Computed values

According to r2SCAN+rVV10, the (001) face of monoclinic Ge2Te3 (C2/c, monoclinic) has a surface energy σ of 0.15 J/m².